- TlCaSbCl$_{6}$ in P312: TASK (remark: doubtful) electron band mass 1.84 m_0